TiBeSi (space group Imma); r²SCAN; shear modulus of elasticity: 146 GPa; modulus of elasticity: 335 GPa
Ru4Hf3Er (space group No. 229); r²SCAN; shear modulus of elasticity: 97 GPa; modulus of elasticity: 249 GPa
NaTiO2 (space group P63/mmc); r²SCAN; shear modulus of elasticity: 78 GPa; modulus of elasticity: 196 GPa
In2B3Se3 (space group No. 2); r²SCAN; shear modulus of elasticity: 7 GPa; modulus of elasticity: 17 GPa
InRh3Ca2 (space group No. 166); r²SCAN; shear modulus of elasticity: 43 GPa; modulus of elasticity: 115 GPa
MgAl3Si6 (space group Pmma); r²SCAN; shear modulus of elasticity: 53 GPa; modulus of elasticity: 132 GPa
SiP (space group P63/mmc); r²SCAN+rVV10; shear modulus of elasticity: 30 GPa; modulus of elasticity: 73 GPa
Sn3Ir2Rh (space group No. 62); r²SCAN; shear modulus of elasticity: 54 GPa; modulus of elasticity: 144 GPa